Simulation summary

formula & case & theory & remark & result \\
\hline
electron-impact ion-pair formation from gas-phase TiCl$_{4}$(AsH$_{3}$) giving TiCl$_{3}$(AsH$_{3}$)⁺ and Cl⁻ & - & r2SCAN-D4//ωB97X-D3(BJ) & not checked against measurements & thermochemical onset at 0 K 7.29 eV \\
adatom of O on free-standing monolayer WS2 (2H) under 2% biaxial compression & - & dielectric-dependent range-separated hybrid r2SCAN & - & most stable charge state for E$_{F}$ at midgap 0.00 e; upper end of the range of stable charges 0.00 e; stable charge state, min. -1 e \\
one Ni atom on free-standing pristine monolayer 1H-WSe2, at 2% biaxial tension & - & HSE06+rVV10 on r2SCAN+rVV10 geometries & the same calculation in r2SCAN+rVV10 missed its lab check & maximum binding energy over all sites, relative to the free atom (positive = bound) 2.09 eV; energy at the penetration transition state, referenced to the free atom -1.03 eV \\
the reaction BCl* → B* + Cl* on W(110) & - & optB88-vdW//rev-vdW-DF2 & the same calculation in rev-vdW-DF2 missed its lab check & reaction barrier measured from the adsorbed reactant 0.54 eV \\
the gas-phase dissociative ionization e⁻ + Zn(NCO) → Zn + NCO⁺ + 2 e⁻ & - & B2GP-PLYP-D3(BJ)//ωB97X-D3(BJ) & not checked against measurements & thermochemical onset at 0 K 13.78 eV \\
missing Sn atom in free-standing puckered monolayer SnSe & - & r2SCAN+rVV10 & a shallow level, mostly set by the cell's size; depends on the cell's size; one charge is never the lowest in HSE06 (negative U); such values missed their lab check & (2−/−) thermodynamic transition level above the valence band edge 0.57 eV; (2−/−) thermodynamic transition level below the conduction band edge 0.81 eV; defect level ε(-1/-2) with respect to the vacuum level -4.08 eV \\
CH$_{3}$C adsorbed on Ru/Si-terminated CsCl-type RuSi(110) & 0.97 nm² cell & optB88-vdW//rev-vdW-DF2 & not checked against measurements & integral formation energy per adsorbate at 9.3 nm⁻², CH$_{4}$(g)/H$_{2}$(g) references 2.27 eV; integral formation energy per adsorbate at 10.3 nm⁻², CH$_{4}$(g)/H$_{2}$(g) references 2.46 eV \\
an intermediate of the gas-phase ligand exchange SnCl2 + BH3 → SnHCl + BH2Cl & singlet, with both the old and the new bonds & PBE0-D3(BJ)//ωB97X-D3(BJ) & not checked against measurements & ΔH(298 K) relative to separated reactants -90.9 kJ/mol \\